Calculations on Hg2CrTa2Se6 in C2/m with r2SCAN+rVV10 yield an atomic volume of 25.6 Å³/atom. Calculations on MgAg3Sn in Cmcm with r2SCAN yield a reflectance (λ = 450 nm) of 64 %, a reflectance (λ = 550 nm) of 65 %, a reflectance (λ = 633 nm) of 67 % and a reflectance (λ = 650 nm) of 68 %. With r2SCAN+rVV10, we obtain for ZrSbSe4 in C2/m a reflectance (λ = 450 nm) of 30 %, a reflectance (λ = 550 nm) of 29 %, a reflectance (λ = 633 nm) of 36 % and a reflectance (λ = 650 nm) of 37 %. With HSE06, we obtain for Cu₃Co₃Te₂O₁₆ in #1 a calculated minimum vertical gap between the valence and conduction bands of 1.57 eV and a calculated band gap with SOC of 1.52 eV.